DFT results

When the recoil ejection of Hf from the surface of bare a-HfO2 (individual trajectory of hafnium recoiling perpendicularly outward from 1.85 Å below the slab's highest atom, initial kinetic energy 19.41 eV, 5 Hf–O bonds to the surface, 0 K, 1.19 nm² cell) is calculated with r2SCAN molecular dynamics (remark: may be off, as the trajectory didn't conserve energy well; a learned potential made the glass), the change in potential energy ΔU at t = 13.03 fs is 1.94 eV, the change in potential energy ΔU at t = 23.82 fs is 4.35 eV, the change in potential energy ΔU at t = 38.51 fs is 7.14 eV, the change in potential energy ΔU at t = 54.97 fs is 9.01 eV, the change in potential energy ΔU at t = 72.49 fs is 10.88 eV and the change in potential energy ΔU at t = 98.27 fs is 11.04 eV. We ran r2SCAN molecular dynamics on one impact of a neutral 25 eV H atom on Si(100)-2×1 fully covered by H-Si-Si-H dimers (normal incidence, b = 1.92 Å and 0.14 Å to Si atoms at 1.2 Å and 2.5 Å below the top respectively, Ts = 0 K, depth counted from the highest atom of the host, positive below) (remark: the pseudopotentials make the closest collision's repulsion too low; one trajectory, not a mean) and found that its change in potential energy ΔU at t = 0.1 fs is -0.05 eV, its change in potential energy ΔU at t = 1 fs is -0.08 eV, its change in potential energy ΔU at t = 1.9 fs is -0.14 eV, its change in potential energy ΔU at t = 2.9 fs is -0.23 eV, its change in potential energy ΔU at t = 3.8 fs is -0.38 eV and its change in potential energy ΔU at t = 4.7 fs is -0.41 eV. We ran r2SCAN molecular dynamics on the recoil ejection of AlF from the surface of AlN(0001) partially F-terminated, 3 F to every 4 top-layer Al (13.59 eV center-of-mass recoil of AlF along the outward normal, with its Al atom 1.67 Å below the highest atom and 3 Al-N bonds to the substrate, cell area 1.00 nm², T = 0 K, one trajectory) and found that its change in potential energy ΔU at t = 7.2 fs is 1.47 eV, its change in potential energy ΔU at t = 14.85 fs is 4.22 eV, its change in potential energy ΔU at t = 23.82 fs is 7.17 eV, its change in potential energy ΔU at t = 36.22 fs is 10.11 eV, its change in potential energy ΔU at t = 55.01 fs is 10.67 eV and its change in potential energy ΔU at t = 77.46 fs is 10.29 eV. We ran r2SCAN molecular dynamics on one impact of a neutral 50 eV Ar atom on bare MgO(100) (incident along the normal, aimed at a point 0.1 Å from the middle of the widest gap between the top atoms, on a line that passes 1.40 Å from O at the top and 1.45 Å from Mg at the top, slab at 0 K, depths below the host's highest atom, negative above it) (remark: the total energy wasn't well conserved; one trajectory, not a mean) and found that its change in potential energy ΔU at t = 0.8 fs is -0.05 eV, its change in potential energy ΔU at t = 5 fs is -0.04 eV, its change in potential energy ΔU at t = 9.2 fs is 0.23 eV, its change in potential energy ΔU at t = 13.4 fs is 2.00 eV, its change in potential energy ΔU at t = 17.8 fs is 9.33 eV and its change in potential energy ΔU at t = 21.8 fs is 18.96 eV. We ran r2SCAN molecular dynamics on the recoil ejection of Mo from the surface of pristine Mo(211) (surface-normal outward recoil, Er = 9.333 eV, Mo with 12 Mo-Mo bonds to the surface, 1.05 Å below the topmost atom, lateral cell 0.97 nm², 0 K, one trajectory) and found that its change in potential energy ΔU at t = 13.67 fs is 1.24 eV, its change in potential energy ΔU at t = 25.2 fs is 2.35 eV, its change in potential energy ΔU at t = 40.13 fs is 3.10 eV, its change in potential energy ΔU at t = 53.23 fs is 3.67 eV, its change in potential energy ΔU at t = 70.12 fs is 4.69 eV and its change in potential energy ΔU at t = 89.11 fs is 5.73 eV. When the recoil ejection of WF2 from the surface of initially bare W(110), then modified (added F: 7.1 per nm²) (kick along the outward normal to the group WF2 as a whole with ligands that it shared with its neighbours, which has 10 W-W and 3 F-W bonds to the surface and whose W lies 1.55 Å below the highest atom, 0.85 nm² cell at 0 K, one trajectory after a recoil of 12.25 eV) is calculated with r2SCAN molecular dynamics, the change in potential energy ΔU at t = 16.32 fs is 1.60 eV, the change in potential energy ΔU at t = 33.66 fs is 3.46 eV, the change in potential energy ΔU at t = 54.76 fs is 5.19 eV, the change in potential energy ΔU at t = 79.75 fs is 6.44 eV, the change in potential energy ΔU at t = 108.87 fs is 7.40 eV and the change in potential energy ΔU at t = 141.99 fs is 8.27 eV. We ran r2SCAN molecular dynamics on the recoil ejection of GeCl from the surface of Si0.5Ge0.5(100)-2×1:H (one per dimer atom) after H→Cl exchange at 4.9 per nm² (single trajectory, E_recoil = 7.038 eV, GeCl kicked collectively along the outward normal, 2 Ge–Ge + 1 Ge–Si bonds to the surface, Ge depth 2.06 Å below the top atom, cell area 1.22 nm², 0 K) and found that its change in potential energy ΔU at t = 176.79 fs is 5.57 eV and its change in potential energy ΔU at t = 227.39 fs is 5.54 eV. We ran r2SCAN molecular dynamics on one impact of a neutral 50 eV Ar atom on bare α-Al2O3(0001) (incident along the normal, aimed at a point 0.1 Å from the highest Al atom, on a line that passes 0.10 Å from Al at the top and 1.61 Å from O 0.1 Å below the top, slab at 0 K, depths below the host's highest atom, negative above it) (remark: one trajectory, not a mean) and found that its change in potential energy ΔU at t = 0.8 fs is -0.03 eV, its change in potential energy ΔU at t = 5 fs is -0.07 eV, its change in potential energy ΔU at t = 9.2 fs is -0.05 eV, its change in potential energy ΔU at t = 13.4 fs is 1.51 eV, its change in potential energy ΔU at t = 18.5 fs is 22.11 eV and its change in potential energy ΔU at t = 19.4 fs is 23.79 eV. We ran r2SCAN molecular dynamics on one impact of a neutral 5 eV Cl atom on structurally reorganized variant of NH2- and NH-bearing amorphous Si3N4 (perpendicular impact on a slab at 0 K, lateral offsets of 1.12 Å from N lying 4.2 Å below the uppermost host atom and 0.41 Å from Si lying 5.2 Å below it, depth negative above that atom) (remark: one trajectory, not a mean; a learned potential made the glass) and found that its change in potential energy ΔU at t = 74.8 fs is 1.29 eV, its change in potential energy ΔU at t = 85.3 fs is 2.50 eV, its change in potential energy ΔU at t = 131.8 fs is 1.98 eV, its change in potential energy ΔU at t = 182.8 fs is 1.12 eV, its change in potential energy ΔU at t = 253.3 fs is 0.72 eV and its change in potential energy ΔU at t = 310.3 fs is 0.55 eV.